Calculated properties

| Crystal | Space group | Theory | Remark | Result |
|---|---|---|---|---|
| CaCdPb | P-62m | HSE06 with spin–orbit coupling | - | undoped conductivity over relaxation time (a, 300 K) 110 ×10¹⁸ per Ω m s; undoped conductivity over relaxation time (a, 600 K) 110 ×10¹⁸ per Ω m s; undoped conductivity over relaxation time (a, 900 K) 110 ×10¹⁸ per Ω m s; undoped conductivity over relaxation time (c, 300 K) 88 ×10¹⁸ per Ω m s; undoped conductivity over relaxation time (c, 600 K) 91 ×10¹⁸ per Ω m s; undoped conductivity over relaxation time (c, 900 K) 96 ×10¹⁸ per Ω m s |
| Tl2ZrS3 | P21/m | r2SCAN with spin–orbit coupling | The undoped crystal's own electrons and holes change the coefficient by 10 μV/K or more up to 10¹⁸ per cm³ at 900 K, and the second set's often at heavier doping and lower temperature too. Those values hang on the gap, and on giving electrons and holes the same relaxation time. r2SCAN usually makes a gap too narrow. HSE06 gives these bands a gap of 1.31 eV | undoped conductivity over relaxation time (best conducting, 600 K) 0.00075 ×10¹⁸ per Ω m s; undoped conductivity over relaxation time (best conducting, 900 K) 0.032 ×10¹⁸ per Ω m s; undoped conductivity over relaxation time (second, 600 K) 0.00044 ×10¹⁸ per Ω m s; undoped conductivity over relaxation time (second, 900 K) 0.022 ×10¹⁸ per Ω m s; undoped conductivity over relaxation time (third, 600 K) 0.00014 ×10¹⁸ per Ω m s; undoped conductivity over relaxation time (third, 900 K) 0.0070 ×10¹⁸ per Ω m s |
| SrCaZnBi2 | Cmc21, No. 36 | HSE06 with spin–orbit coupling | - | undoped conductivity over relaxation time (a, 300 K) 6.3 ×10¹⁸ per Ω m s; undoped conductivity over relaxation time (a, 600 K) 9.1 ×10¹⁸ per Ω m s; undoped conductivity over relaxation time (a, 900 K) 13 ×10¹⁸ per Ω m s; undoped conductivity over relaxation time (b, 300 K) 2.3 ×10¹⁸ per Ω m s; undoped conductivity over relaxation time (b, 600 K) 3.2 ×10¹⁸ per Ω m s; undoped conductivity over relaxation time (b, 900 K) 4.3 ×10¹⁸ per Ω m s |
| ilmenite-type CuVO3 | R-3, No. 148 | r2SCAN with spin–orbit coupling | The undoped crystal's own electrons and holes change the coefficient by 10 μV/K or more up to 10¹⁹ per cm³ at 600 K and up to 10²⁰ at 900 K, and the second set's often at heavier doping and lower temperature too. Those values, of which some even have their sign reversed, hang on the gap, and on giving electrons and holes the same relaxation time. r2SCAN usually makes a gap too narrow. HSE06 gives these bands a gap of 1.43 eV | undoped conductivity over relaxation time (a, 600 K) 0.043 ×10¹⁸ per Ω m s; undoped conductivity over relaxation time (a, 900 K) 0.57 ×10¹⁸ per Ω m s; undoped conductivity over relaxation time (c, 600 K) 0.023 ×10¹⁸ per Ω m s; undoped conductivity over relaxation time (c, 900 K) 0.31 ×10¹⁸ per Ω m s |
| Hg2CdZnS4 | I-42m | HSE06 with spin–orbit coupling | - | undoped conductivity over relaxation time (900 K) 0.0013 ×10¹⁸ per Ω m s |
| Zn4Te3Se | P-43m, No. 215 | r2SCAN with spin–orbit coupling | - | undoped conductivity over relaxation time (900 K) 0.0010 ×10¹⁸ per Ω m s |
| CuInSiTe4 | I-4, No. 82 | HSE06 with spin–orbit coupling | - | undoped conductivity over relaxation time (900 K) 0.00061 ×10¹⁸ per Ω m s |
| Ru3Al2Si3 | P-1 | r2SCAN with spin–orbit coupling | The undoped crystal's own electrons and holes change the coefficient by 10 μV/K or more up to 10¹⁸ per cm³ at 300 K, up to 10¹⁹ at 600 K and up to 10²⁰ at 900 K, and the second set's often at heavier doping and lower temperature too. Those values hang on the gap, and on giving electrons and holes the same relaxation time. HSE06 gives these bands a gap of 0.60 eV | undoped conductivity over relaxation time (300 K) 0.040 ×10¹⁸ per Ω m s; undoped conductivity over relaxation time (600 K) 0.77 ×10¹⁸ per Ω m s; undoped conductivity over relaxation time (900 K) 2.8 ×10¹⁸ per Ω m s |